harmonic transition-state theory on optB88-vdW//rev-vdW-DF2 predicts that the reaction Ir(CH2CHCCH2)(Cp)* → Ir(Cp)* + CH2CHCCH2* on Ir(211) (remark: the same calculation in rev-vdW-DF2 missed its lab check on barriers) has a 200 °C forward rate constant, log10(k/s⁻¹) of 10.6, a 300 °C forward rate constant, log10(k/s⁻¹) of 11.2, a 400 °C forward rate constant, log10(k/s⁻¹) of 11.6 and a log10(k$_{rev}$/s⁻¹) at 300 °C, per site at unit coverages of 7.5.

harmonic transition-state theory on RPBE//rev-vdW-DF2 predicts that the reaction Ti(N(CH3)2)* → Ti* + N(CH3)2* on Al-terminated γ-TiAl(110) (remark: may include the slab's own magnetism) has a 200 °C forward rate constant, log10(k/s⁻¹) of 2.1, a 300 °C forward rate constant, log10(k/s⁻¹) of 3.9, a 400 °C forward rate constant, log10(k/s⁻¹) of 5.2 and a log10(k$_{rev}$/s⁻¹) at 300 °C, per site at unit coverages of 9.8.

harmonic transition-state theory on r2SCAN+rVV10//rev-vdW-DF2 gives the reaction CH2C(CH)CH2* + O* → CH2C(C)CH2* + OH* on Ru(10-11) (remark: the same calculation in rev-vdW-DF2 missed its lab check on barriers) a base-10 logarithm of the per-site forward rate constant in s⁻¹ at 200 °C and unit coverages of 0.1, a base-10 logarithm of the per-site forward rate constant in s⁻¹ at 300 °C and unit coverages of 2.4, a base-10 logarithm of the per-site forward rate constant in s⁻¹ at 400 °C and unit coverages of 4.0 and a log10(k$_{rev}$/s⁻¹) at 300 °C, per site at unit coverages of 1.7.

harmonic transition-state theory on rev-vdW-DF2 gives the reaction HCHO* → HCO* + H* on Si-terminated NiSi2(111) (remark: this method missed its lab check on barriers) a 200 °C forward rate constant, log10(k/s⁻¹) of -0.2, a 300 °C forward rate constant, log10(k/s⁻¹) of 2.1, a 400 °C forward rate constant, log10(k/s⁻¹) of 3.7, a log10(k$_{rev}$/s⁻¹) at 300 °C, per site at unit coverages of 6.1 and a log10 of the reactive sticking coefficient at 300 °C of -2.9.

harmonic transition-state theory on RPBE//rev-vdW-DF2 predicts that the reaction Co(acac)* → Co(CH3C(O)CHC(CH2)O)* + H* on Co/Si-terminated CoSi(100) (acac: acetylacetonate) has a 200 °C forward rate constant, log10(k/s⁻¹) of 3.9, a 300 °C forward rate constant, log10(k/s⁻¹) of 5.4, a 400 °C forward rate constant, log10(k/s⁻¹) of 6.4 and a log10(k$_{rev}$/s⁻¹) at 300 °C, per site at unit coverages of 6.5.

harmonic transition-state theory on optB88-vdW//rev-vdW-DF2 gives the reaction Co(Me-amd)2* → Co(CH3NC(CH2)NCH3)(Me-amd)* + H* on Si-terminated CoSi2(111) (Me-amd: N,N'-dimethylacetamidinate) (remark: the same calculation in rev-vdW-DF2 missed its lab check on barriers) a 200 °C forward rate constant, log10(k/s⁻¹) of 5.5, a 300 °C forward rate constant, log10(k/s⁻¹) of 6.7, a 400 °C forward rate constant, log10(k/s⁻¹) of 7.5, a log10(k$_{rev}$/s⁻¹) at 300 °C, per site at unit coverages of 5.3 and a log10 of the reactive sticking coefficient at 300 °C of 0.0.

harmonic transition-state theory on rev-vdW-DF2 predicts that SiHI* ⟶ SiH* + I* at the Si-terminated (011) facet of IrSi (lattice constants b < a < c) (remark: this method missed its lab check on barriers) has a 200 °C forward rate constant, log10(k/s⁻¹) of 8.7, a 300 °C forward rate constant, log10(k/s⁻¹) of 9.4, a 400 °C forward rate constant, log10(k/s⁻¹) of 9.9 and a log10(k$_{rev}$/s⁻¹) at 300 °C, per site at unit coverages of 10.0.

harmonic transition-state theory on RPBE//rev-vdW-DF2 gives SiHCl* → SiCl* + H* on the Si-terminated Mo$_5$Si$_3$(110) surface a 200 °C forward rate constant, log10(k/s⁻¹) of 8.6, a 300 °C forward rate constant, log10(k/s⁻¹) of 9.3, a 400 °C forward rate constant, log10(k/s⁻¹) of 9.8 and a log10(k$_{rev}$/s⁻¹) at 300 °C, per site at unit coverages of 7.2.

harmonic transition-state theory on r2SCAN+rVV10//rev-vdW-DF2 predicts that the reaction CuI* → Cu* + I* on Cu(111) (remark: the same calculation in rev-vdW-DF2 missed its lab check on barriers) has a 200 °C forward rate constant, log10(k/s⁻¹) of 10.8, a 300 °C forward rate constant, log10(k/s⁻¹) of 11.1, a 400 °C forward rate constant, log10(k/s⁻¹) of 11.2, a log10(k$_{rev}$/s⁻¹) at 300 °C, per site at unit coverages of 11.5 and a log10 of the reactive sticking coefficient at 300 °C of 0.0.

harmonic transition-state theory on rev-vdW-DF2 gives the loss of one O atom from adsorbed MoOCl$_4$ to the Mo(110) surface, leaving MoCl$_4$* and O*, at a CH$_3$ precoverage of 7.1 per nm² (periodic surface cell of 1.12 square nanometres) (remark: this method missed its lab check on clean surfaces' barriers; the layer rearranges into a higher form than its reference, and a lower one may exist; the barrier may be too high, as the path starts above the reactants' lowest state; may be too fast, as any rise to the separated fragments isn't counted) a 200 °C forward rate constant, log10(k/s⁻¹) of 3.9, a 300 °C forward rate constant, log10(k/s⁻¹) of 5.4 and a 400 °C forward rate constant, log10(k/s⁻¹) of 6.5.

harmonic transition-state theory on r2SCAN+rVV10//rev-vdW-DF2 gives HCHO* → HCO* + H* on Ni/Si-terminated NiSi(111) (remark: the same calculation in rev-vdW-DF2 missed its lab check on barriers) a 200 °C forward rate constant, log10(k/s⁻¹) of 4.6, a 300 °C forward rate constant, log10(k/s⁻¹) of 6.1, a 400 °C forward rate constant, log10(k/s⁻¹) of 7.1, a log10(k$_{rev}$/s⁻¹) at 300 °C, per site at unit coverages of 3.6 and a log10 of the reactive sticking coefficient at 300 °C of 0.0.

harmonic transition-state theory on rev-vdW-DF2 gives the reaction CH3C(C)CH* → CH3CC* + CH* on Al/Sc-terminated Al3Sc(111) (remark: this method missed its lab check on barriers) a 200 °C forward rate constant, log10(k/s⁻¹) of 0.0, a 300 °C forward rate constant, log10(k/s⁻¹) of 2.4, a 400 °C forward rate constant, log10(k/s⁻¹) of 4.0 and a log10(k$_{rev}$/s⁻¹) at 300 °C, per site at unit coverages of 7.8.

harmonic transition-state theory on r2SCAN+rVV10//rev-vdW-DF2 gives the reaction RhCp(CO)2* → Rh(cyclo[CCHCHCHCH])(CO)2* + H* on Rh(111) precovered with 5.1 H per nm² (periodic surface cell of 1.57 square nanometres) (remark: the same calculation in rev-vdW-DF2 missed its lab check on clean surfaces' barriers; the slab's lower magnetic state isn't used; may be too fast, as any rise to the separated fragments isn't counted) a 200 °C forward rate constant, log10(k/s⁻¹) of 8.8, a 300 °C forward rate constant, log10(k/s⁻¹) of 9.4, a 400 °C forward rate constant, log10(k/s⁻¹) of 9.8 and a log10 of the unblocked reaction probability per gas-surface encounter at 300 °C (no blocking by the layer) of 0.0.

harmonic transition-state theory on RPBE//rev-vdW-DF2 predicts that EtCp(ads) → cyclo[C(CHCH$_3$)CHCHCHCH](ads) + H(ads) on Co(0001) has a 200 °C forward rate constant, log10(k/s⁻¹) of 6.4, a 300 °C forward rate constant, log10(k/s⁻¹) of 7.5, a 400 °C forward rate constant, log10(k/s⁻¹) of 8.3 and a log10(k$_{rev}$/s⁻¹) at 300 °C, per site at unit coverages of 8.2.

harmonic transition-state theory on optB88-vdW//rev-vdW-DF2 predicts that the reaction C2H5* → C2H4* + H* on Al-terminated Al3Ti(110) (remark: the same calculation in rev-vdW-DF2 missed its lab check on barriers) has a 200 °C forward rate constant, log10(k/s⁻¹) of -0.2, a 300 °C forward rate constant, log10(k/s⁻¹) of 2.0, a 400 °C forward rate constant, log10(k/s⁻¹) of 3.6 and a log10(k$_{rev}$/s⁻¹) at 300 °C, per site at unit coverages of 7.1.

harmonic transition-state theory on optB88-vdW//rev-vdW-DF2 gives the reaction H2O* → OH* + H* on Mo/N-terminated β-Mo2N(001) (remark: the same calculation in rev-vdW-DF2 missed its lab check on barriers) a 200 °C forward rate constant, log10(k/s⁻¹) of 8.5, a 300 °C forward rate constant, log10(k/s⁻¹) of 9.2, a 400 °C forward rate constant, log10(k/s⁻¹) of 9.7, a log10(k$_{rev}$/s⁻¹) at 300 °C, per site at unit coverages of 3.1 and a log10 of the reactive sticking coefficient at 300 °C of -0.1.